Computed values

gaseous TiMeF, name: fluoro(methyl)titanium by binary-encounter-Bethe (BEB) theory on Hartree-Fock orbitals with an ωB97M-V threshold (remark: not checked against measurements; Hartree-Fock's electronic state may differ from DFT's) -> σ_max (total electron-impact ionization) 7.77 Å², electron impact energy at maximum σ_ion 82 eV
gaseous Ge(NMe2)2, name: bis(dimethylamido)germanium by binary-encounter-Bethe (BEB) theory on Hartree-Fock orbitals with an ωB97M-V threshold (remark: not checked against measurements) -> σ_max (total electron-impact ionization) 19.1 Å², electron impact energy at maximum σ_ion 72 eV
gaseous HOI, name: hypoiodous acid by binary-encounter-Bethe (BEB) theory on Hartree-Fock orbitals with an ωB97M-V threshold (remark: not checked against measurements) -> σ_max (total electron-impact ionization) 6.73 Å², electron impact energy at maximum σ_ion 66 eV
gaseous WBr6, name: tungsten hexabromide by binary-encounter-Bethe (BEB) theory on Hartree-Fock orbitals with an ωB97M-V threshold (remark: not checked against measurements; Hartree-Fock's electronic state may differ from DFT's) -> σ_max (total electron-impact ionization) 27.1 Å², electron impact energy at maximum σ_ion 64 eV
gaseous GeCl2(NMe3), name: dichloro(trimethylamine)germanium by binary-encounter-Bethe (BEB) theory on Hartree-Fock orbitals with an ωB97M-V threshold (remark: not checked against measurements) -> σ_max (total electron-impact ionization) 19.8 Å², electron impact energy at maximum σ_ion 71 eV
gaseous Hf(NMe2)3(OMe), name: tris(dimethylamido)(methoxo)hafnium by binary-encounter-Bethe (BEB) theory on Hartree-Fock orbitals with an ωB97M-V threshold (remark: not checked against measurements; Hartree-Fock's electronic state may differ from DFT's) -> σ_max (total electron-impact ionization) 31.6 Å², electron impact energy at maximum σ_ion 78 eV
gaseous GeEt4, name: tetraethylgermane by binary-encounter-Bethe (BEB) theory on Hartree-Fock orbitals with an ωB97M-V threshold (remark: not checked against measurements) -> σ_max (total electron-impact ionization) 26.3 Å², electron impact energy at maximum σ_ion 71 eV
gaseous SbFCl, name: chlorofluoroantimony by binary-encounter-Bethe (BEB) theory on Hartree-Fock orbitals with an ωB97M-V threshold (remark: not checked against measurements) -> σ_max (total electron-impact ionization) 7.90 Å², electron impact energy at maximum σ_ion 72 eV
gaseous BMe3(OH2), name: aquatrimethylboron by binary-encounter-Bethe (BEB) theory on Hartree-Fock orbitals with an ωB97M-V threshold (remark: not checked against measurements) -> σ_max (total electron-impact ionization) 13.7 Å², electron impact energy at maximum σ_ion 74 eV
gaseous CoCl2Br, name: bromodichlorocobalt by binary-encounter-Bethe (BEB) theory on Hartree-Fock orbitals with an ωB97M-V threshold (remark: not checked against measurements; Hartree-Fock's electronic state may differ from DFT's) -> σ_max (total electron-impact ionization) 12.0 Å², electron impact energy at maximum σ_ion 72 eV
gaseous IrBr, name: iridium monobromide by binary-encounter-Bethe (BEB) theory on Hartree-Fock orbitals with an ωB97M-V threshold (remark: not checked against measurements; Hartree-Fock's electronic state may differ from DFT's) -> σ_max (total electron-impact ionization) 10.4 Å², electron impact energy at maximum σ_ion 66 eV
gaseous ZrCp(OH), name: (cyclopentadienyl)(hydroxo)zirconium by binary-encounter-Bethe (BEB) theory on Hartree-Fock orbitals with an ωB97M-V threshold (remark: not checked against measurements; Hartree-Fock's electronic state may differ from DFT's) -> σ_max (total electron-impact ionization) 18.0 Å², electron impact energy at maximum σ_ion 71 eV
gaseous RuI(CO), name: carbonyliodoruthenium by binary-encounter-Bethe (BEB) theory on Hartree-Fock orbitals with an ωB97M-V threshold (remark: not checked against measurements; Hartree-Fock's electronic state may differ from DFT's; a ground state's spin is unsure) -> σ_max (total electron-impact ionization) 13.0 Å², electron impact energy at maximum σ_ion 66 eV
gaseous IrO(OH)2, name: dihydroxooxoiridium by binary-encounter-Bethe (BEB) theory on Hartree-Fock orbitals with an ωB97M-V threshold (remark: not checked against measurements; Hartree-Fock's electronic state may differ from DFT's) -> σ_max (total electron-impact ionization) 9.38 Å², electron impact energy at maximum σ_ion 94 eV
gaseous MoO(Me-amd)2, name: bis(N,N'-dimethylacetamidinato)oxomolybdenum by binary-encounter-Bethe (BEB) theory on Hartree-Fock orbitals with an ωB97M-V threshold (remark: not checked against measurements; Hartree-Fock's electronic state may differ from DFT's) -> σ_max (total electron-impact ionization) 34.1 Å², electron impact energy at maximum σ_ion 79 eV
gaseous GaCl2(NH2), name: amidodichlorogallium by binary-encounter-Bethe (BEB) theory on Hartree-Fock orbitals with an ωB97M-V threshold (remark: not checked against measurements) -> σ_max (total electron-impact ionization) 11.0 Å², electron impact energy at maximum σ_ion 76 eV
gaseous HfCl2(OEt), name: dichloro(ethoxo)hafnium by binary-encounter-Bethe (BEB) theory on Hartree-Fock orbitals with an ωB97M-V threshold (remark: not checked against measurements; Hartree-Fock's electronic state may differ from DFT's) -> σ_max (total electron-impact ionization) 16.7 Å², electron impact energy at maximum σ_ion 74 eV
gaseous Se(NH2), name: amidoselenium by binary-encounter-Bethe (BEB) theory on Hartree-Fock orbitals with an ωB97M-V threshold (remark: not checked against measurements; its ionization threshold is unsure) -> σ_max (total electron-impact ionization) 6.88 Å², electron impact energy at maximum σ_ion 64 eV
gaseous [ZnCl2]2, name: zinc dichloride dimer by binary-encounter-Bethe (BEB) theory on Hartree-Fock orbitals with an ωB97M-V threshold (remark: not checked against measurements) -> σ_max (total electron-impact ionization) 16.4 Å², electron impact energy at maximum σ_ion 78 eV
gaseous AsOI, name: iodooxoarsenic by binary-encounter-Bethe (BEB) theory on Hartree-Fock orbitals with an ωB97M-V threshold (remark: not checked against measurements) -> σ_max (total electron-impact ionization) 9.61 Å², electron impact energy at maximum σ_ion 64 eV
gaseous CF3SH, name: trifluoromethanethiol by binary-encounter-Bethe (BEB) theory on Hartree-Fock orbitals with an ωB97M-V threshold -> σ_max (total electron-impact ionization) 7.42 Å²
gaseous ScCl2(NEtMe), name: dichloro(ethylmethylamido)scandium by binary-encounter-Bethe (BEB) theory on Hartree-Fock orbitals with an ωB97M-V threshold (remark: not checked against measurements; Hartree-Fock's electronic state may differ from DFT's) -> σ_max (total electron-impact ionization) 19.4 Å², electron impact energy at maximum σ_ion 74 eV
gaseous Mo(C6H6)(CO), name: (benzene)(carbonyl)molybdenum by binary-encounter-Bethe (BEB) theory on Hartree-Fock orbitals with an ωB97M-V threshold (remark: not checked against measurements; Hartree-Fock's electronic state may differ from DFT's) -> σ_max (total electron-impact ionization) 22.6 Å², electron impact energy at maximum σ_ion 72 eV
gaseous C3F6, name: hexafluoropropene by binary-encounter-Bethe (BEB) theory on Hartree-Fock orbitals with an ωB97M-V threshold -> σ_max (total electron-impact ionization) 9.56 Å²
gaseous Cu(nacnac)(CO), name: carbonyl(N,N'-dimethyl-2,4-pentanediiminato)copper by binary-encounter-Bethe (BEB) theory on Hartree-Fock orbitals with an ωB97M-V threshold (remark: not checked against measurements; Hartree-Fock's electronic state may differ from DFT's) -> σ_max (total electron-impact ionization) 25.6 Å², electron impact energy at maximum σ_ion 86 eV
gaseous RhS2, name: rhodium disulfide by binary-encounter-Bethe (BEB) theory on Hartree-Fock orbitals with an ωB97M-V threshold (remark: not checked against measurements; its ionization threshold is unsure; Hartree-Fock's electronic state may differ from DFT's; a ground state's spin is unsure; a species has a lower, rearranged form) -> σ_max (total electron-impact ionization) 11.7 Å², electron impact energy at maximum σ_ion 69 eV
gaseous CuCl, name: copper monochloride by binary-encounter-Bethe (BEB) theory on Hartree-Fock orbitals with an ωB97M-V threshold (remark: not checked against measurements; Hartree-Fock's electronic state may differ from DFT's) -> σ_max (total electron-impact ionization) 6.76 Å², electron impact energy at maximum σ_ion 82 eV
gaseous SnCl3(StBu), name: (tert-butanethiolato)trichlorotin by binary-encounter-Bethe (BEB) theory on Hartree-Fock orbitals with an ωB97M-V threshold (remark: not checked against measurements) -> σ_max (total electron-impact ionization) 25.3 Å², electron impact energy at maximum σ_ion 71 eV
gaseous GaMe2(GeH3), name: (germyl)dimethylgallium by binary-encounter-Bethe (BEB) theory on Hartree-Fock orbitals with an ωB97M-V threshold (remark: not checked against measurements) -> σ_max (total electron-impact ionization) 13.8 Å², electron impact energy at maximum σ_ion 66 eV
gaseous WOCl4(OH2), name: aquatetrachlorooxotungsten by binary-encounter-Bethe (BEB) theory on Hartree-Fock orbitals with an ωB97M-V threshold (remark: not checked against measurements; Hartree-Fock's electronic state may differ from DFT's) -> σ_max (total electron-impact ionization) 18.6 Å², electron impact energy at maximum σ_ion 78 eV
gaseous SiBr(NMe2)2, name: bromobis(dimethylamido)silicon by binary-encounter-Bethe (BEB) theory on Hartree-Fock orbitals with an ωB97M-V threshold (remark: not checked against measurements) -> σ_max (total electron-impact ionization) 22.1 Å², electron impact energy at maximum σ_ion 72 eV
gaseous Mo(NtBu)2Br2, name: dibromobis(tert-butylimido)molybdenum by binary-encounter-Bethe (BEB) theory on Hartree-Fock orbitals with an ωB97M-V threshold (remark: not checked against measurements; Hartree-Fock's electronic state may differ from DFT's) -> σ_max (total electron-impact ionization) 35.8 Å², electron impact energy at maximum σ_ion 74 eV